| crystal | space group | functional | remark | result |
|---|---|---|---|---|
| ZnHfN2 | No. 141 | r2SCAN + SOC | - | S (undoped, τ ∝ 1/DOS, 900 K) -666 uV/K |
| Ba2HfZrS6 | Fm-3m | HSE06 + SOC | - | S (undoped, τ ∝ 1/DOS, 600 K) -975 uV/K; S (undoped, τ ∝ 1/DOS, 900 K) -656 uV/K |
| Mg2Ir5AlB2 | No. 127 | r2SCAN + SOC | The undoped crystal's own electrons and holes change the coefficient by 10 μV/K or more up to 10²¹ per cm³ at 300 K, up to 10²¹ at 600 K and up to 10²¹ at 900 K, and the second set's often at heavier doping and lower temperature too. Those values hang on the overlap, and on giving electrons and holes the same relaxation time. r2SCAN can close a real gap | S (undoped, τ ∝ 1/DOS, 300 K) 0 uV/K; S (undoped, τ ∝ 1/DOS, 600 K) -6 uV/K; S (undoped, τ ∝ 1/DOS, 900 K) -15 uV/K |
| Rb2PdC2 | No. 164 | r2SCAN + SOC | - | S (undoped, τ ∝ 1/DOS, 900 K) -695 uV/K |